First-principles data

## cotunnite-type BaH₂, lanthanum at the barium position, substituted fraction x = 1/8
DFT-PBEsol results
remark: doubtful
net spin moment of the cell: 0.451 μB
largest spin moment on one atom: 0.050 μB

## GeSi₂N₄ in Pm, #6, neutral nitrogen monovacancy (site 2 of 8), 28-site supercell
DFT-PBEsol results
remark: doubtful: the moment doesn't fit the electron count, so bands are partly filled on this k-mesh
net spin moment of the cell: 0.562 μB
largest spin moment on one atom: 0.121 μB

## InAl₂P₃ in I-4m2, #119, cadmium at the indium position, substituted fraction x = 1/5
r²SCAN+rVV10 results
remark: doubtful: the moment doesn't fit the electron count, so bands are partly filled on this k-mesh
net spin moment of the cell: 0.723 μB
largest spin moment on one atom: 0.047 μB

## In₅GaPAs₅ in P3m1, #156, neutral arsenic monovacancy (site 5 of 5), 36-site supercell
DFT (LDA) results
remark: doubtful: the moment doesn't fit the electron count, so bands are partly filled on this k-mesh
net spin moment of the cell: 0.625 μB
largest spin moment on one atom: 0.111 μB

## K₂MgH₄ in I4/mmm, #139, oxygen at the hydrogen position (2-fold site), 2.78% O doping, +3.6% biaxial strain in the (001) plane
DFT-PBEsol results
remark: doubtful: the moment doesn't fit the electron count, so bands are partly filled on this k-mesh
net spin moment of the cell: 0.816 μB
largest spin moment on one atom: 0.101 μB

## Zr₂Pt₂GeSi in R3m, #160, silver at the platinum position (next to 1 Ge, 3 Si and 4 Zr), substituted fraction x = 1/8
DFT-PBE results
remark: doubtful
net spin moment of the cell: 0.303 μB
largest spin moment on one atom: 0.017 μB

## B1 PbSe, neutral selenium monovacancy, 32-site supercell
DFT-PBE results
remark: doubtful: the moment doesn't fit the electron count, so bands are partly filled on this k-mesh
net spin moment of the cell: 0.747 μB
largest spin moment on one atom: 0.031 μB

## ordered WS₁.₇₅Se₀.₂₅ in P3m1, #156, antimony at the selenium position, substituted fraction x = 1/4
rev-vdW-DF2 results
remark: doubtful
net spin moment of the cell: 0.418 μB
largest spin moment on one atom: 0.052 μB

## Mg2ZnCd3O6 in Cm, Ag substituting for Cd (site 2 of 3), 1 in 6
DFT-r2SCAN results
net spin moment of the cell: 1 μB
largest spin moment on one atom: 0.288 μB

## Ga₂AlN₃ in P3m1, #156, neutral gallium monovacancy (site 1 of 2), 24-site supercell
DFT-PBE results
remark: doubtful: the moment doesn't fit the electron count, so bands are partly filled on this k-mesh
net spin moment of the cell: 1.912 μB
largest spin moment on one atom: 0.432 μB

## ordered Ge₀.₉₃₇₅Si₀.₀₆₂₅ in P3m1, #156, neutral germanium monovacancy (site 6 of 15), 48-site supercell
DFT-PBE results
remark: doubtful
net spin moment of the cell: 0.480 μB
largest spin moment on one atom: 0.028 μB

## Sc₄In₃N₇ in R-3m, #166, titanium at the scandium position (site 2 of 2), 25% Ti doping
WC results
remark: doubtful
net spin moment of the cell: 0.156 μB
largest spin moment on one atom: 0.086 μB

## β-Si₃N₄, carbon at the nitrogen position (site 1 of 2), substituted fraction x = 1/16
DFT-r2SCAN results
net spin moment of the cell: 1 μB
largest spin moment on one atom: 0.391 μB

## TiO₂ in Pnma, #62, fluorine at the oxygen position (3-fold site), 6.25% F doping
DFT-PBEsol results
remark: doubtful
net spin moment of the cell: 0.163 μB
largest spin moment on one atom: 0.022 μB

## NaCrSe₂ in R-3m, #166, platinum at the chromium position, 25% Pt doping
DFT-PBEsol results
remark: doubtful: the moment doesn't fit the electron count, so bands are partly filled on this k-mesh
net spin moment of the cell: 8.474 μB
largest spin moment on one atom: 2.744 μB

## spinel MgRh₂O₄, gold at the magnesium position, substituted fraction x = 1/8
DFT-r2SCAN results
remark: doubtful
net spin moment of the cell: 1 μB

## HfZrTiN3 in P3m1, V substituting for Hf, 1 in 4
HSE03 results
net spin moment of the cell: 2.156 μB
largest spin moment on one atom: 1.874 μB

## 2H-SiC in P63mc, neutral Si vacancy, 36-atom cell
DFT-PBE results
remark: doubtful: the moment doesn't fit the electron count, so bands are partly filled on this k-mesh
net spin moment of the cell: 1.118 μB
largest spin moment on one atom: 0.278 μB

## ZrO2 in Pca21, Nb substituting for Zr, 25% Nb
DFT-PBE results
net spin moment of the cell: 1 μB
largest spin moment on one atom: 0.394 μB

## wurtzite CdTe in P6₃mc, #186, gallium at the cadmium position, 5.56% Ga doping
PBEsol0 results
net spin moment of the cell: 0.999 μB
largest spin moment on one atom: 0.125 μB

## BiInSe₃, calcium at the indium position in a sheet, at an equibiaxial in-plane strain of -0.8%, 1 of every 7 replaced
DFT-r2SCAN results
remark: doubtful
net spin moment of the cell: 1 μB

## Li₂CrF₆ in P4₂/mnm, #136, iron at the chromium position, substituted fraction x = 1/4
DFT-PBEsol results
net spin moment of the cell: 10 μB
largest spin moment on one atom: 3.307 μB

## ordered In₀.₂₅Al₀.₇₅N in P3m1, #156, neutral aluminum monovacancy (site 2 of 3), 32-site supercell
DFT-PBEsol results
remark: doubtful: the moment doesn't fit the electron count, so bands are partly filled on this k-mesh
net spin moment of the cell: 2.751 μB
largest spin moment on one atom: 0.433 μB

## MnZn5Se6 in Pmm2, Bi substituting for Se (site 4 of 4), 1 in 12
optB88-vdW+U results
net spin moment of the cell: 9 μB
largest spin moment on one atom: 4.398 μB

## ordered Hg₀.₅Zn₀.₅Se in P3m1, #156, bismuth at the selenium position (next to 3 Hg and 1 Zn), substituted fraction x = 1/16
DFT-PBEsol results
remark: doubtful: the moment doesn't fit the electron count, so bands are partly filled on this k-mesh
net spin moment of the cell: 0.669 μB
largest spin moment on one atom: 0.145 μB

## graphite (C) in P6₃/mmc, #194, neutral vacancy (site 2 of 2), 36-site supercell
RPBE results
remark: doubtful: the moment doesn't fit the electron count, so bands are partly filled on this k-mesh
net spin moment of the cell: 0.864 μB
largest spin moment on one atom: 0.096 μB

## Ca4Te3Se in Pm-3m, Sb substituting for Se, 1 in 4
DFT-PBEsol results
remark: doubtful: the moment doesn't fit the electron count, so bands are partly filled on this k-mesh
net spin moment of the cell: 0.774 μB
largest spin moment on one atom: 0.171 μB

## ferroelectric LiTaO3 in R3c, Hg substituting for Li, 1 in 8
DFT-PBEsol results
net spin moment of the cell: 0.997 μB
largest spin moment on one atom: 0.383 μB

## RbCuTe in P4/nmm, #129, zinc at the copper position, 25% Zn doping, +1% biaxial strain in the (001) plane
mBJ results
remark: doubtful
net spin moment of the cell: 0.249 μB
largest spin moment on one atom: 0.059 μB

## WMoO6 in P4mm, N substituting for O (next to 1 W), 4.17% N
DFT-PBEsol results
net spin moment of the cell: 1 μB
largest spin moment on one atom: 0.376 μB

## BaSrTi₂O₆ in P4mm, #99, neutral barium monovacancy, 40-site supercell
DFT (LDA) results
remark: doubtful: the moment doesn't fit the electron count, so bands are partly filled on this k-mesh
net spin moment of the cell: 0.605 μB
largest spin moment on one atom: 0.037 μB

## Mo4S4SeTe3 in P3m1, Br substituting for Te (site 3 of 3), 1 in 9
DFT (LDA) results
remark: doubtful
net spin moment of the cell: 0.355 μB
largest spin moment on one atom: 0.083 μB